DFT results

[r²SCAN] Al16Ti7TcO40 (Fmm2): volume = 10.2 A^3/atom
[r²SCAN] Ba3In5Li2 (P4/mbm): incompressibility = 26 GPa
[r²SCAN] TiV8 (I4/mmm): magnetization M = 0.00 μ_B/atom
[r2SCAN+rVV10] CrSe8Ti3 (R-3m): ρ = 5.15 g/cm^3, E_hull (compound itself excluded from the hull) = 20 meV per atom, cohesive energy E_c = 4.47 eV per atom, electronic density of states at the Fermi level N(E_F) = 0.31 per eV per atom
[r2SCAN with the RPA's correction] BeSnP2 (I-42d), neutral Be vacancy: formation energy of a neutral Be vacancy including the random phase approximation correction = 3.94 eV
[r²SCAN] TaS (tantalum monosulfide) (P-6m2): heat of formation = -0.80 eV per atom
[r²SCAN] CsCl-type BePd, (211) slab: electron work function = 4.62 eV
[r²SCAN] B3FeMo3 (Cmcm), (130) slab (remark: on (130), next to Fe and Mo): E_a(N2* dissociation, r2SCAN) = 0.99 eV